compound; space group; case; functional; remark; total-energy difference E − E(ordered P3m1) [meV atom⁻¹]
trigonal HfN₃TiV; P3̄m1; P3̄m1 ordered phase, 0% dissimilar pairs; PBE; doubtful: it includes the strain energy of another functional's geometry; 5.181
ScTiN2; P-3m1; -; PW91; doubtful: it includes the strain energy of another functional's geometry; 12.23
AlGaAs2; Cc; -; LDA; doubtful: it includes the strain energy of another functional's geometry; 0.330
trigonal SSeW; P3̄m1; -; GFN1-xTB (tight binding); -; -6.844
trigonal Al₂C₂Hf₃Ti; P3̄m1; P3̄m1 ordered phase, 0% dissimilar pairs; r²SCAN+rVV10; doubtful: it includes the strain energy of another functional's geometry; 1.362
trigonal S₂Se₄Sn₃; P3̄m1; P3̄m1 ordered phase, 17% dissimilar pairs; HSE06; doubtful: it includes the strain energy of another functional's geometry; 0.197
GaInN2; Pmn21; Pm order with 50% unlike pairs; MS2; doubtful: it includes the strain energy of another functional's geometry; -22.88
trigonal MoO₉TeW; P3̄m1; P3̄m1 ordered phase, 0% dissimilar pairs; PET-OMat-S (machine-learned potential); -; -1.469
hexagonal MoSSe; P6₃mc; -; PBE+D3(BJ); -; -4.712
trigonal Mo₂SSe₃; P3̄m1; P3̄m1 ordered phase, 5% dissimilar pairs; r2SCAN; doubtful: it includes the strain energy of another functional's geometry; 0.866
trigonal Hf₂SSe₃; P3̄m1; P3̄m1 ordered phase, 12% dissimilar pairs; LDA; doubtful: it includes the strain energy of another functional's geometry; -0.257